Calculated properties

Neutral interstitial Cu (Cuᵢ) in α-tungsten diphosphide (supercell size: 36 atoms) was studied in AM05 (remark: doubtful: the average over energy may be far from the value at the Fermi level itself, and can even change the other way), where its density of electronic states g(E) within roughly 0.4 eV on either side of the Fermi level equals 0.298 states/eV per atom.

Within SCAN, a neutral Sr antisite on the Mg site (Sr(Mg)) (next to 8 Mg, 2 Sr and 2 Zn) in SrMg₄Zn (Pmma) (supercell size: 24 atoms) is found to have a density of electronic states g(E) within roughly 0.4 eV on either side of the Fermi level of 0.484 states/eV per atom.

Within r²SCAN, Si substituting for Ge (Si(Ge)) in Ti₃Ir₂Ge₃ (P-62m) (1 out of 9) is found to have a density of electronic states g(E) within roughly 0.4 eV on either side of the Fermi level of 0.573 states/eV per atom.

Within MS-PBEl, a neutral Si vacancy (site 1 of 2) in Mg2Si (P-62m) (54-atom cell) is found to have a density of electronic states g(E) within roughly 0.4 eV on either side of the Fermi level of 0.206 states/eV per atom.

Within HSE06, Mo₃Ga₂B₂ (Immm) is found to have a density of electronic states g(E) within roughly 0.4 eV on either side of the Fermi level of 0.515 states/eV per atom.

Within LDA, a neutral missing Zn atom (v(Zn)) (site 2 of 4) in YSc₃Zn₈ (P3m1) (supercell size: 36 atoms) is found to have a density of electronic states g(E) within roughly 0.4 eV on either side of the Fermi level of 0.852 states/eV per atom.

V substituting for Mo in W4Mo (I4/m) (1 in 5) was studied in rev-vdW-DF2, where its density of electronic states g(E) within roughly 0.4 eV on either side of the Fermi level equals 0.504 states/eV per atom.

Within r2SCAN+rVV10, V6SnGe (Pm-3) is found to have a density of electronic states g(E) within roughly 0.4 eV on either side of the Fermi level of 1.240 states/eV per atom.

Within r²SCAN, a neutral Mo vacancy (next to 2 Ir, 10 Mo and 2 Pt) in Mo12Ir2PtAl (Pmm2) (32-atom cell) is found to have a density of electronic states g(E) within roughly 0.4 eV on either side of the Fermi level of 0.821 states/eV per atom.

Ag substituting for Ru (Ag(Ru)) in RuO₂ (ruthenia) (P4₂/mnm) (1 out of 8) was studied in r2SCAN+rVV10, where its density of electronic states g(E) within roughly 0.4 eV on either side of the Fermi level equals 0.512 states/eV per atom.

Within r²SCAN, Pd substituting for Rh (Pd(Rh)) in BaRhPt₂Ga₄ (R-3m) (1 out of 4) is found to have a density of electronic states g(E) within roughly 0.4 eV on either side of the Fermi level of 0.371 states/eV per atom.

A neutral missing C atom (Va(C)) in V₂CS₂ (P-3m1) (supercell size: 35 atoms) was studied in rVV10, where its density of electronic states g(E) within roughly 0.4 eV on either side of the Fermi level equals 0.518 states/eV per atom.